Simulation summary

At the r2SCAN on HSE06 geometries level, a vacancy–germanium defect pair (Vac_Ga–Ge_Ga) in GaN (gallium nitride) (charge +1, spin 3/2, about C1 symmetry, nucleus: Ga with 4 N at 1.93 to 1.94 Å, 1.93 Å from the atom with the most spin) (remark: the ground state is unsure; the isotropic part lacks core polarization; in a test radical the isotropic part was over 25% off the all-electron value) shows a ⁶⁹Ga isotropic hyperfine coupling of -36.4 MHz and a Ga-69 dipolar hyperfine constant A_dip (A∥ = A_iso + 2A_dip) of -0.35 MHz.